Relaxed structures from a DFT study of an ordered monolayer of C6H6O (R-OH → RO* + H*, R = phenyl, H* on a surface anion) on bare AlN(10-10)

They can include metastable forms, forms that only their symmetry keeps from distorting, and reference structures, such as a clean host or a free molecule. Many lattices were held, and may come from another functional. Learned potentials proposed many of the starting structures, and made any amorphous part.

A slab (24 Al, 12 C, 12 H, 24 N and 2 O atoms), relaxed in rev-vdW-DF2 with the first 24 atoms held:
74
Lattice="8.2133 4.3864 0 -2.3426 4.3864 0 0 0 36" pbc="T T F"
N 0.482 2.393 1
N 3.22 3.856 1
N 5.958 5.318 1
Al 1.306 0.851 1.201
Al 4.044 2.313 1.201
Al 6.782 3.775 1.201
Al -1.162 2.178 1.763
Al 1.576 3.64 1.763
N -2.057 3.853 1.84
Al 4.313 5.102 1.763
N 0.681 5.315 1.84
N 3.419 6.777 1.84
N -0.898 1.683 3.64
N 1.839 3.146 3.64
N 4.577 4.608 3.64
Al -0.01 0.019 3.68
Al 2.728 1.481 3.68
Al 5.466 2.944 3.68
Al 0.197 2.927 4.512
Al 2.935 4.389 4.512
N -0.699 4.605 4.535
Al 5.672 5.851 4.512
N 2.039 6.067 4.535
N 4.776 7.529 4.535
Al 4.098 2.206 6.338
N 0.457 2.41 6.336
Al 6.847 3.672 6.345
N 3.209 3.883 6.329
N 5.953 5.348 6.337
Al 1.359 0.734 6.353
Al 1.553 3.663 7.218
Al 4.307 5.132 7.219
N 0.674 5.345 7.227
N 3.407 6.805 7.236
Al -1.175 2.203 7.273
N 6.13 8.263 7.265
Al 2.686 1.44 9.047
Al 5.469 2.96 9.014
N 1.837 3.135 9.015
N 4.59 4.623 9.027
Al 0.049 0.03 9.101
N -0.897 1.679 9.116
Al 0.185 3.013 9.906
Al 2.937 4.391 9.857
N -0.678 4.594 9.92
N 2.051 6.058 9.862
N 4.771 7.516 9.918
Al 5.661 5.851 9.991
H 1.859 6.362 10.832
H 4.563 7.863 10.871
O 3.087 3.83 11.519
H 1.488 1.698 11.613
O 5.853 5.278 11.643
C 1.155 2.576 12.195
C 1.987 3.724 12.284
C 5.312 5.468 12.875
H 5.516 7.62 12.867
H -0.448 1.484 13.141
C 0.131 2.408 13.15
H 4.995 3.37 13.185
C 1.679 4.74 13.205
H 2.32 5.623 13.243
C 5.201 6.745 13.443
C 4.922 4.357 13.638
C -0.124 3.389 14.102
C 0.636 4.566 14.106
H -0.908 3.24 14.844
H 0.422 5.349 14.839
C 4.768 6.892 14.764
C 4.463 4.513 14.941
H 4.718 7.893 15.198
H 4.167 3.629 15.513
C 4.393 5.783 15.521
H 4.05 5.908 16.551

A slab (24 Al, 12 C, 12 H, 24 N and 2 O atoms), relaxed in rev-vdW-DF2 with the first 24 atoms held:
74
Lattice="-7.8182 1.4622 0 -0.3952 -5.8486 0 0 0 36" pbc="T T F"
N -2.651 -4.917 1
N -7.731 -1.993 1
N -4.993 -0.531 1
Al -6.907 -3.536 1.201
Al -4.17 -2.074 1.201
Al -1.432 -0.612 1.201
Al -1.557 -3.671 1.763
N -5.19 -3.458 1.84
N -2.452 -1.996 1.84
Al -6.638 -0.746 1.763
Al -3.9 0.716 1.763
N -7.532 0.928 1.84
N -1.293 -4.165 3.64
N -6.374 -1.241 3.64
N -3.636 0.221 3.64
Al -0.405 -5.829 3.68
Al -5.485 -2.905 3.68
Al -2.747 -1.443 3.68
Al -2.936 -4.384 4.512
N -6.57 -4.168 4.535
Al -0.198 -2.921 4.512
N -3.832 -2.706 4.535
N -1.094 -1.244 4.535
Al -5.279 0.003 4.512
N -2.654 -4.895 6.336
Al -6.852 -3.637 6.342
Al -4.116 -2.184 6.339
N -7.747 -1.961 6.34
N -5.012 -0.51 6.324
Al -1.37 -0.728 6.352
Al -4.307 -5.115 7.213
N -5.203 -3.437 7.244
N -2.478 -1.987 7.23
Al -6.656 -0.708 7.238
N -7.539 0.975 7.246
Al -1.563 -3.651 7.263
Al -5.504 -2.904 9.029
Al -2.696 -1.449 9.038
N -6.369 -1.242 9.036
N -3.641 0.212 9.008
N -1.287 -4.152 9.114
Al -0.048 -0.007 9.076
Al -2.958 -4.408 9.905
N -6.554 -4.2 9.908
N -3.83 -2.737 9.909
N -1.11 -1.233 9.889
Al -5.271 -0.017 9.91
Al -0.212 -2.816 9.982
H -6.727 -3.845 10.865
H -3.999 -2.383 10.866
H -2.16 -0.174 11.307
O -7.467 -1.871 11.599
O -4.837 -0.458 11.587
C -3.087 -5.259 11.94
H -0.529 -0.926 12.304
C -4.039 0.314 12.333
H -1.235 -4.326 12.492
C -2.279 -4.446 12.768
C -7.436 -1.331 12.839
C -0.137 -1.52 13.129
C -4.906 -4.992 13.54
H -6.524 -3.09 13.658
C -2.786 -3.839 13.906
C -6.92 -2.102 13.892
H -5.519 0.595 13.864
C -4.097 -4.148 14.296
C -0.164 -1.051 14.444
H -2.157 -3.184 14.512
H -0.584 -0.064 14.65
H -4.496 -3.723 15.222
C -6.938 -1.623 15.201
C -7.476 -0.364 15.491
H -6.539 -2.246 16.007
H -7.499 0.008 16.517

A slab (24 Al, 12 C, 12 H, 24 N and 2 O atoms), relaxed in rev-vdW-DF2 with the first 24 atoms held:
74
Lattice="-7.8182 1.4622 0 -0.3952 -5.8486 0 0 0 36" pbc="T T F"
N -2.651 -4.917 1
N -7.731 -1.993 1
N -4.993 -0.531 1
Al -6.907 -3.536 1.201
Al -4.17 -2.074 1.201
Al -1.432 -0.612 1.201
Al -1.557 -3.671 1.763
N -5.19 -3.458 1.84
N -2.452 -1.996 1.84
Al -6.638 -0.746 1.763
Al -3.9 0.716 1.763
N -7.532 0.928 1.84
N -1.293 -4.165 3.64
N -6.374 -1.241 3.64
N -3.636 0.221 3.64
Al -0.405 -5.829 3.68
Al -5.485 -2.905 3.68
Al -2.747 -1.443 3.68
Al -2.936 -4.384 4.512
N -6.57 -4.168 4.535
Al -0.198 -2.921 4.512
N -3.832 -2.706 4.535
N -1.094 -1.244 4.535
Al -5.279 0.003 4.512
N -2.66 -4.886 6.336
Al -6.854 -3.646 6.341
N -7.75 -1.973 6.337
Al -1.374 -0.715 6.339
N -5.007 -0.51 6.335
Al -4.105 -2.187 6.35
Al -4.31 -5.104 7.228
Al -1.571 -3.641 7.25
N -5.216 -3.436 7.222
N -2.446 -1.959 7.239
Al -6.654 -0.731 7.237
N -7.553 0.951 7.249
Al -0.408 -5.839 9.04
Al -5.442 -2.89 9.038
N -6.393 -1.245 9.046
N -3.619 0.216 9.038
N -1.296 -4.178 9.093
Al -2.77 -1.471 9.059
Al -3.015 -4.284 9.847
N -6.547 -4.205 9.848
N -3.834 -2.692 9.851
N -1.077 -1.272 9.945
Al -5.262 -0.031 9.916
Al -7.995 -1.487 9.996
H -6.712 -3.866 10.808
H -1.278 -0.973 10.913
O -7.734 -2.128 11.602
O -5.018 -0.354 11.634
H -4.084 -3.9 11.757
C -3.583 -4.765 12.22
C -3.918 -0.132 12.348
H -6.539 -4.185 12.747
C -7.194 -2.116 12.839
H -1.988 -3.54 13.013
C -2.488 -4.507 13.073
C -3.491 -1.083 13.293
H -7.727 -0.07 13.253
C -6.591 -3.276 13.353
H -4.07 -2.002 13.401
C -7.27 -0.977 13.654
C -2.082 -5.451 14.007
C -2.403 -0.808 14.113
H -1.235 -5.246 14.664
C -6.073 -3.29 14.65
H -2.104 -1.547 14.862
H -5.591 -4.2 15.02
C -6.771 -1.004 14.955
C -6.168 -2.159 15.465
H -6.849 -0.108 15.576
H -5.768 -2.173 16.48

A slab (16 Al, 6 C, 6 H, 16 N and 1 O atoms), relaxed in rev-vdW-DF2 with the first 16 atoms held:
45
Lattice="5.4756 2.9243 0 -2.3426 4.3864 0 0 0 36" pbc="T T F"
N 0.482 2.393 1
N 3.22 3.856 1
Al 1.306 0.851 1.201
Al 4.044 2.313 1.201
Al -1.162 2.178 1.763
Al 1.576 3.64 1.763
N -2.057 3.853 1.84
N 0.681 5.315 1.84
N -0.898 1.683 3.64
N 1.839 3.146 3.64
Al -0.01 0.019 3.68
Al 2.728 1.481 3.68
Al 0.197 2.927 4.512
Al 2.935 4.389 4.512
N -0.699 4.605 4.535
N 2.039 6.067 4.535
Al 1.36 0.742 6.344
Al 4.107 2.201 6.348
N 0.462 2.416 6.335
N 3.213 3.881 6.333
Al 1.562 3.668 7.218
N -2.064 3.885 7.249
Al 4.298 5.127 7.247
N 0.659 5.337 7.228
Al 2.778 1.491 9.044
N 1.845 3.142 9.02
Al 5.426 2.898 9.075
N 4.575 4.597 9.092
Al 0.21 2.931 9.897
Al 2.868 4.463 9.87
N -0.688 4.588 9.883
N 2.032 6.055 9.907
H -0.833 4.918 10.851
O 0.668 2.559 11.592
H 3.335 2.739 11.568
C 2.801 3.548 12.105
C 1.39 3.475 12.265
H 4.626 4.472 12.799
C 3.538 4.46 12.891
C 0.751 4.383 13.129
H -0.338 4.347 13.217
C 2.895 5.341 13.752
C 1.499 5.3 13.86
H 3.47 6.048 14.353
H 0.986 6 14.526

A slab (16 Al, 6 C, 6 H, 16 N and 1 O atoms), relaxed in rev-vdW-DF2 with the first 16 atoms held:
45
Lattice="-5.0804 2.9243 0 -0.3952 -5.8486 0 0 0 36" pbc="T T F"
N -4.994 -0.531 1
N -2.256 0.931 1
Al -4.17 -2.074 1.201
Al -1.432 -0.612 1.201
Al -1.557 -3.671 1.763
N -2.452 -1.996 1.84
Al -3.9 0.716 1.763
N -4.794 2.39 1.84
N -1.293 -4.165 3.64
N -3.636 0.221 3.64
Al -0.405 -5.829 3.68
Al -2.747 -1.443 3.68
Al -2.936 -4.384 4.512
Al -0.198 -2.921 4.512
N -3.832 -2.706 4.535
N -1.094 -1.244 4.535
Al -4.114 -2.179 6.342
N -5.007 -0.502 6.335
N -2.269 0.949 6.334
Al -1.368 -0.726 6.351
Al -1.576 -3.639 7.221
N -2.48 -1.967 7.24
Al -3.912 0.736 7.244
N -4.792 2.417 7.236
N -1.289 -4.165 9.019
Al -0.038 -0.014 9.049
Al -2.691 -1.439 9.069
N -3.633 0.21 9.092
Al -2.915 -4.379 9.876
Al -0.251 -2.844 9.901
N -3.814 -2.737 9.905
N -1.087 -1.233 9.895
H -4.022 -2.405 10.862
O -5.266 -0.667 11.569
H -1.468 0.191 11.601
C -2.244 -4.724 12.066
C -1.366 -3.607 12.198
H -3.722 0.238 12.694
C -3.073 1.112 12.778
C -1.789 -2.501 12.965
H -1.138 -1.628 13.016
C -3.861 -3.641 13.535
C -3.013 -2.525 13.622
H -4.417 2.202 14.07
H -3.321 -1.658 14.212

A slab (16 Al, 6 C, 6 H, 16 N and 1 O atoms), relaxed in rev-vdW-DF2 with the first 16 atoms held:
45
Lattice="-5.0804 2.9243 0 -0.3952 -5.8486 0 0 0 36" pbc="T T F"
N -4.994 -0.531 1
N -2.256 0.931 1
Al -4.17 -2.074 1.201
Al -1.432 -0.612 1.201
Al -1.557 -3.671 1.763
N -2.452 -1.996 1.84
Al -3.9 0.716 1.763
N -4.794 2.39 1.84
N -1.293 -4.165 3.64
N -3.636 0.221 3.64
Al -0.405 -5.829 3.68
Al -2.747 -1.443 3.68
Al -2.936 -4.384 4.512
Al -0.198 -2.921 4.512
N -3.832 -2.706 4.535
N -1.094 -1.244 4.535
Al -1.376 -0.716 6.343
N -5.002 -0.514 6.335
N -2.274 0.96 6.336
Al -4.107 -2.193 6.352
Al -1.57 -3.638 7.223
N -2.457 -1.958 7.24
Al -3.918 0.736 7.239
N -4.818 2.406 7.236
N -1.285 -4.177 9.03
Al -5.437 -2.904 9.056
Al -2.775 -1.479 9.069
N -3.637 0.209 9.083
Al -2.972 -4.287 9.795
Al -0.211 -2.944 9.942
N -3.827 -2.716 9.883
N -1.079 -1.261 9.885
H -1.225 -1.008 10.876
O -0.237 -3.341 11.677
H -2.859 -3.642 11.912
C -2.258 -4.515 12.219
C -0.846 -4.372 12.265
H -3.573 0.15 12.806
C -2.488 0.243 12.858
C -5.178 -2.412 12.967
H -4.094 -2.296 13.001
C -1.727 -0.711 13.523
C -0.334 -0.556 13.591
H -2.205 -1.561 14.015
H -4.815 1.634 14.136

A slab (40 Al, 12 C, 12 H, 40 N and 2 O atoms), relaxed in rev-vdW-DF2 with the first 40 atoms held:
106
Lattice="-1.9475 10.235 0 -7.8182 1.4622 0 0 0 36" pbc="T T F"
N -2.256 0.931 1
N -7.336 3.856 1
N -4.598 5.318 1
N -1.861 6.78 1
N -6.941 9.704 1
Al -6.512 2.313 1.201
Al -3.774 3.775 1.201
Al -1.037 5.237 1.201
Al -6.117 8.161 1.201
Al -3.379 9.623 1.201
Al -1.162 2.178 1.763
N -4.794 2.39 1.84
N -2.057 3.852 1.84
Al -6.243 5.102 1.763
Al -3.505 6.564 1.763
N -7.137 6.777 1.84
N -4.399 8.239 1.84
Al -8.585 9.489 1.763
Al -5.847 10.951 1.763
N -9.48 11.163 1.84
N -0.898 1.683 3.64
N -5.979 4.608 3.64
N -3.241 6.07 3.64
N -8.321 8.994 3.64
N -5.583 10.456 3.64
Al -0.01 0.019 3.68
Al -5.09 2.944 3.68
Al -2.352 4.406 3.68
Al -7.433 7.33 3.68
Al -4.695 8.792 3.68
Al -2.541 1.465 4.512
N -6.175 1.681 4.535
N -3.437 3.143 4.535
Al -7.621 4.389 4.512
Al -4.884 5.851 4.512
N -8.517 6.067 4.535
Al -2.146 7.314 4.512
N -5.78 7.529 4.535
N -3.042 8.991 4.535
Al -7.226 10.238 4.512
N -2.265 0.959 6.342
Al -6.451 2.205 6.342
N -7.34 3.882 6.327
Al -0.987 5.133 6.344
N -4.601 5.343 6.344
N -1.887 6.803 6.338
N -6.959 9.718 6.324
Al -3.711 3.664 6.353
Al -6.054 8.042 6.351
Al -3.319 9.505 6.354
Al -1.161 2.217 7.215
N -4.81 2.404 7.241
Al -6.252 5.133 7.227
N -7.165 6.793 7.227
N -4.417 8.268 7.239
Al -8.61 9.516 7.22
Al -5.869 10.959 7.209
N -9.482 11.2 7.232
N -2.066 3.887 7.259
Al -3.521 6.599 7.27
N -0.859 1.679 9.043
N -5.965 4.593 9.037
Al -7.399 7.345 9.035
N -8.337 8.993 9.018
N -5.595 10.429 9.048
Al -5.036 2.943 9.059
Al -2.385 4.38 9.094
N -3.24 6.063 9.132
Al -4.671 8.745 9.113
Al -1.992 10.197 9.057
Al -2.575 1.539 9.693
N -6.158 1.654 9.897
N -3.414 3.096 9.916
Al -7.607 4.393 9.913
Al -4.961 5.944 9.868
N -8.501 6.048 9.889
Al -2.184 7.415 9.948
N -5.803 7.527 9.89
N -3.052 9.011 9.906
Al -7.245 10.222 9.86
H -6.337 1.974 10.863
H -8.629 6.397 10.853
H -6.696 8.574 11.547
O -7.244 3.999 11.628
H -4.561 4.109 11.567
O -1.545 7.026 11.628
C -7.196 9.466 11.977
C -5.069 4.935 12.096
C -8.613 9.455 12.168
C -6.481 4.898 12.283
H -5.317 10.43 12.46
C -6.408 10.486 12.566
H -3.208 5.883 12.67
C -4.293 5.879 12.799
C -9.197 10.525 12.883
H -2.467 9.087 12.975
C -7.072 5.839 13.145
C -5.055 1.294 13.263
H -8.157 5.815 13.282
C -6.454 1.3 13.414
C -4.898 6.817 13.63
H -4.453 2.101 13.684
C -6.287 6.783 13.803
H -6.93 2.128 13.945
H -4.294 7.562 14.153
H -6.769 7.513 14.459

A slab (40 Al, 12 C, 12 H, 40 N and 2 O atoms), relaxed in rev-vdW-DF2 with the first 40 atoms held:
106
Lattice="-13.2937 -1.4621 0 -0.3952 -5.8486 0 0 0 36" pbc="T T F"
N -5.389 -6.379 1
N -13.207 -4.917 1
N -2.651 -4.917 1
N -10.469 -3.455 1
N -7.731 -1.993 1
Al -12.383 -6.46 1.201
Al -9.645 -4.998 1.201
Al -6.907 -3.536 1.201
Al -4.17 -2.074 1.201
Al -1.432 -0.612 1.201
N -10.665 -6.383 1.84
Al -4.295 -5.133 1.763
N -7.927 -4.92 1.84
Al -12.113 -3.671 1.763
Al -1.557 -3.671 1.763
N -5.19 -3.458 1.84
Al -9.376 -2.209 1.763
N -13.008 -1.996 1.84
N -2.452 -1.996 1.84
Al -6.638 -0.747 1.763
N -4.031 -5.627 3.64
N -11.849 -4.165 3.64
N -1.293 -4.165 3.64
N -9.112 -2.703 3.64
N -6.374 -1.241 3.64
Al -10.961 -5.829 3.68
Al -0.405 -5.829 3.68
Al -8.223 -4.367 3.68
Al -5.485 -2.905 3.68
Al -2.747 -1.443 3.68
N -12.045 -7.092 4.535
Al -5.674 -5.846 4.512
N -9.308 -5.63 4.535
Al -2.936 -4.384 4.512
N -6.57 -4.168 4.535
Al -10.754 -2.921 4.512
Al -0.198 -2.921 4.512
N -3.832 -2.706 4.535
Al -8.017 -1.459 4.512
N -1.094 -1.244 4.535
N -5.41 -6.353 6.338
Al -9.584 -5.104 6.344
N -13.215 -4.89 6.342
N -2.671 -4.908 6.325
N -10.473 -3.425 6.326
Al -4.119 -2.179 6.341
N -7.735 -1.969 6.342
Al -1.371 -0.733 6.348
Al -12.318 -6.572 6.356
Al -6.849 -3.651 6.354
N -10.666 -6.343 7.239
Al -4.319 -5.102 7.222
N -7.948 -4.904 7.245
Al -1.579 -3.665 7.205
Al -12.111 -3.625 7.222
N -5.198 -3.417 7.247
Al -9.389 -2.175 7.232
N -13.027 -1.966 7.232
N -2.476 -1.99 7.232
Al -7.044 -6.57 7.259
N -4.03 -5.638 9.021
N -1.305 -4.2 9.047
N -9.117 -2.705 9.036
Al -2.707 -1.443 9.041
Al -10.994 -5.868 9.068
Al -8.18 -4.359 9.061
N -11.814 -4.162 9.053
Al -5.526 -2.942 9.075
Al -13.269 -1.486 9.106
N -6.362 -1.239 9.119
Al -0.237 -2.84 9.685
N -12.054 -7.072 9.896
N -9.292 -5.656 9.912
Al -5.698 -5.747 9.936
Al -2.954 -4.39 9.852
N -6.578 -4.163 9.904
Al -10.803 -2.824 9.923
N -3.816 -2.734 9.904
Al -8.039 -1.471 9.897
N -1.088 -1.286 9.888
H -9.474 -5.302 10.866
H -3.967 -2.387 10.864
H -1.994 -0.235 11.524
O -5.059 -6.13 11.623
O -10.31 -3.295 11.617
H -7.649 -3.142 11.642
C -2.873 -5.194 11.972
C -8.182 -2.27 12.067
C -4.288 -5.186 12.173
C -9.604 -2.32 12.202
H -0.976 -4.257 12.435
C -2.063 -4.189 12.559
H -6.359 -1.23 12.625
C -7.448 -1.238 12.703
C -4.845 -4.123 12.92
C -10.247 -1.279 12.906
H -11.337 -1.297 12.961
H -5.929 -4.092 13.05
C -2.635 -3.146 13.276
C -8.501 -6.068 13.38
C -9.902 -6.099 13.477
C -4.03 -3.131 13.455
H -2.016 -2.353 13.698
H -7.938 -5.252 13.838
H -10.422 -5.29 13.995
H -4.487 -2.313 14.018

A slab (40 Al, 12 C, 12 H, 40 N and 2 O atoms), relaxed in rev-vdW-DF2 with the first 40 atoms held:
106
Lattice="-13.2937 -1.4621 0 -0.3952 -5.8486 0 0 0 36" pbc="T T F"
N -5.389 -6.379 1
N -13.207 -4.917 1
N -2.651 -4.917 1
N -10.469 -3.455 1
N -7.731 -1.993 1
Al -12.383 -6.46 1.201
Al -9.645 -4.998 1.201
Al -6.907 -3.536 1.201
Al -4.17 -2.074 1.201
Al -1.432 -0.612 1.201
N -10.665 -6.383 1.84
Al -4.295 -5.133 1.763
N -7.927 -4.92 1.84
Al -12.113 -3.671 1.763
Al -1.557 -3.671 1.763
N -5.19 -3.458 1.84
Al -9.376 -2.209 1.763
N -13.008 -1.996 1.84
N -2.452 -1.996 1.84
Al -6.638 -0.747 1.763
N -4.031 -5.627 3.64
N -11.849 -4.165 3.64
N -1.293 -4.165 3.64
N -9.112 -2.703 3.64
N -6.374 -1.241 3.64
Al -10.961 -5.829 3.68
Al -0.405 -5.829 3.68
Al -8.223 -4.367 3.68
Al -5.485 -2.905 3.68
Al -2.747 -1.443 3.68
N -12.045 -7.092 4.535
Al -5.674 -5.846 4.512
N -9.308 -5.63 4.535
Al -2.936 -4.384 4.512
N -6.57 -4.168 4.535
Al -10.754 -2.921 4.512
Al -0.198 -2.921 4.512
N -3.832 -2.706 4.535
Al -8.017 -1.459 4.512
N -1.094 -1.244 4.535
N -5.4 -6.352 6.342
Al -9.592 -5.103 6.345
N -13.21 -4.9 6.339
N -2.656 -4.888 6.328
N -10.49 -3.427 6.342
N -7.75 -1.982 6.325
Al -1.37 -0.717 6.341
Al -12.318 -6.581 6.355
Al -6.848 -3.656 6.351
Al -4.108 -2.184 6.353
N -10.671 -6.346 7.248
Al -4.303 -5.084 7.209
N -7.954 -4.907 7.236
Al -1.564 -3.639 7.226
N -5.207 -3.426 7.231
Al -9.388 -2.179 7.231
N -13.03 -1.981 7.242
N -2.451 -1.96 7.233
Al -6.666 -0.735 7.215
Al -12.13 -3.652 7.252
N -1.291 -4.175 9.039
N -9.096 -2.716 9.044
N -6.391 -1.27 9.038
Al -13.655 -7.293 9.061
Al -10.988 -5.867 9.078
N -3.992 -5.626 9.054
Al -8.174 -4.374 9.062
N -11.848 -4.177 9.107
Al -5.473 -2.935 9.11
Al -2.766 -1.475 9.054
Al -5.721 -5.768 9.68
Al -2.983 -4.251 9.809
Al -10.783 -2.821 9.819
N -12.047 -7.103 9.89
N -9.294 -5.655 9.897
N -6.549 -4.213 9.877
N -3.841 -2.675 9.88
Al -8.008 -1.478 9.946
N -1.077 -1.272 9.894
Al -0.208 -2.959 9.968
H -9.431 -5.396 10.888
H -1.231 -1.003 10.878
O -0.269 -3.422 11.704
O -7.865 -1.91 11.669
H -2.915 -3.325 11.894
H -10.494 -1.938 11.934
C -1.039 -4.377 12.228
C -2.459 -4.29 12.158
C -9.993 -2.881 12.2
C -8.57 -2.898 12.225
C -3.27 -5.316 12.692
H -4.36 -5.205 12.653
C -7.922 -3.986 12.839
H -6.831 -3.997 12.839
H -11.821 -3.911 12.763
C -10.729 -3.935 12.778
H -12.682 -7.024 12.94
C -0.475 -5.498 12.87
C -10.069 -5.021 13.347
C -2.298 -0.586 13.28
C -8.665 -5.027 13.389
C -0.899 -0.65 13.388
H -2.92 -1.39 13.678
H -8.146 -5.877 13.837
H -10.635 -5.849 13.779
H -0.441 -1.515 13.874
